First-principles data

At the HSE06 ΔSCF on r2SCAN+rVV10 geometries level, a Hf atom (bonded to 4 N, and to O of the surface) of intact adsorbed Hf(NEt2)4 on hydroxylated m-HfO2(-111) with terminal and bridging OH coverages of 2.3 and 2.3 nm⁻² (adsorbed at a surface density of 0.57 × 10¹⁴ per cm²) (remark: its lab check passed, but had no case like this; its calibration, in a metal, may not carry over; at best metastable, as a reacted form is lower; less sure for a transition metal in a compound) shows a Hf 4f7/2 BE (vs. E_vac of the adsorbate-free surface, one-point calibration to experiment) of 19.87 eV.